Computed values

| Formula | Symmetry | Case | Functional | Remark | Result |
|---|---|---|---|---|---|
| TaNb2VO10 | Pm | +1% axial strain in the [010] direction | PET-MAD-S 1.6 (machine-learned potential) | - | elastic strain energy 0.765 meV/atom; uniaxial stress σ (positive in tension) 1.897 GPa |
| MoCo2Al | Fm-3m | +1.5% axial strain in the [001] direction | SevenNet-l3i5 (machine-learned potential) | - | elastic strain energy -0.563 meV/atom; uniaxial stress σ (positive in tension) -0.990 GPa |
| CoZrN2Cl | F222 | biaxially strained by +3.6% in the (001) plane | DFT (PBEsol) | doubtful | elastic strain energy 13.47 meV/atom |
| In5Te3S2 | I4/mmm | -1.5% uniaxial strain along [100] | PET-MAD-S 1.6 (machine-learned potential) | - | elastic strain energy 1.062 meV/atom; uniaxial stress σ (positive in tension) -0.839 GPa |